Sn2VBaF8 [P-1, #2], (1 1 0) facet, 10.4 Å thin film | PBEsol (remark: doubtful) | electron work function 3.56 eV
Zr3PtPd2Zn3 [P-62m], (10-10) surface, 12.3 Å film | PBEsol | electron work function 3.98 eV
PtNb4Ta5 [P4/mmm, #123], (1 0 1) facet, 9.6 Å thin film | PBEsol | electron work function 3.69 eV
BaMg2Ga6 [Immm], (100) surface, 4.3 Å film | r2SCAN+SOC | electron work function 3.15 eV
ZrPdSn [Pnma], (010) surface, 6.8 Å film | HSE06 | electron work function 4.41 eV
Sn2Ni3Zr2 [R3m, #160], (11-20) facet, 10.9 Å thin film | HISS | electron work function 4.15 eV
NbCaB4, film, in (11-20) orientation,, approx. thickness 8 Å, Sr instead of the outermost Ca | r2SCAN | electron work function 2.91 eV
InFeZr2, film, in (110) orientation,, ~9 Å thick, indexed on the ordered crystal's axes, outermost In replaced by Ga | PBEsol | electron work function 3.97 eV
ZnInGa, (001) film, about 12 Å thick (on the ordered crystal's own axes), with Al for the outermost Ga | PBEsol (remark: doubtful) | electron work function 3.85 eV
Ru2MoHf3 [P4/mmm, #123], (1 1 0) facet, 11.4 Å thin film | MS-B86bl | electron work function 4.20 eV
Zn2AuNi3 [P4/mmm, #123], (1 0 1) facet, 8.0 Å thin film | r2SCAN | electron work function 4.36 eV
Au4Sc [I4/m, #87], (0 0 1) facet, 8.1 Å thin film | HSE06 | electron work function 4.30 eV
Ni5Ta [Cmmm, #65], (1 0 0) facet, 9.0 Å thin film | HSE06 | electron work function 4.55 eV
TiRu6Al5 [Cmmm], (010) surface, 19.0 Å film | r2SCAN | electron work function 4.72 eV
Zr2HfN [Cmc21, #36], (1 0 0) facet, 8.0 Å thin film | PBEsol | electron work function 3.14 eV
Nb2TiSi2 [P4/mbm, #127], (1 0 1) facet, 9.2 Å thin film | LDA | electron work function 4.08 eV
Cu2Al [P-3m1], (10-10) surface, 14.2 Å film | HSE06 (remark: doubtful: the cells may differ in a second way, such as a distortion that only some of them made, so their differences needn't come from the stated change) | electron work function 4.26 eV
Al6Cu3Ir [P3m1, #156], (11-20) facet, 8.3 Å thin film | r2SCAN+SOC | electron work function 4.72 eV
Al2Pt2Ba [I4/mmm, #139], (1 0 0) facet, 8.5 Å thin film | r2SCAN+D3(BJ)+SOC | electron work function 3.35 eV
ordered Hf0.5Ti0.5SSe, point defect Ta_Hf in a sheet, 1 out of 6 | r2SCAN | electron work function 5.33 eV
CuPt4 [I4/m, #87], (1 1 0) facet, 12.9 Å thin film | PBEsol | electron work function 5.43 eV
ZnRh3Nb2 [P4/mmm, #123], (1 1 0) facet, 8.1 Å thin film | r2SCAN | electron work function 4.53 eV
Sn3Pt2Sc3 [P-62m, #189], (10-10) facet, 6.4 Å thin film | PBEsol | electron work function 3.94 eV
Ir2MnHf [Fm-3m, #225], (1 1 0) facet, 6.7 Å thin film | HSE06 | electron work function 4.56 eV
Pd2Y3 [P4/mbm, #127], (1 0 0) facet, 7.7 Å thin film | MS-PBEl | electron work function 3.09 eV
GaNi7As2 [I4/mmm, #139], (1 0 0) facet, 7.2 Å thin film | r2SCAN (remark: doubtful: the cells may differ in a second way, such as a distortion that only some of them made, so their differences needn't come from the stated change) | electron work function 4.68 eV
AuNi2Zr2 [P4/mbm, #127], (1 0 1) facet, 10.4 Å thin film | vdW-DF-cx | electron work function 3.18 eV
Rh4Ir, film, in (110) orientation,, t_film ≈ 8 Å, surface ∥ parent {210}_cubic, outermost Rh → Pt | mBEEF | electron work function 5.24 eV
AlRuCrHf [F-43m, #216], (1 1 0) facet, 15.4 Å thin film | mBEEF | electron work function 4.46 eV
GaRhV2 [I4/mmm, #139], (1 0 0) facet, 8.2 Å thin film | PBEsol | electron work function 4.70 eV
Bi3Ca2 [C2/m, #12], (1 1 0) facet, 12.0 Å thin film | r2SCAN+SOC | electron work function 3.69 eV
InZnZr2, film, in (100) orientation,, ~11 Å thick ({110} of the parent tetragonal lattice), outermost In replaced by Sn | HSE06 | electron work function 3.90 eV